DFT results

- Cs3Sb2I9 in P63/mmc: hybrid DFT (HSE06) calculated energy band gap 2.08 eV [experimental value: Cs3Sb2I9 (layered perovskite, P-3m1): band gap = 2.05 eV]
- LiPu3Cl8 in R-3m: hybrid DFT (HSE06) calculated energy band gap 0.00 eV
- Na3TeF in Pm-3m: hybrid DFT (HSE06) calculated energy band gap 3.19 eV
- AuGeS in Pmn21: hybrid DFT (HSE06) calculated energy band gap 0.00 eV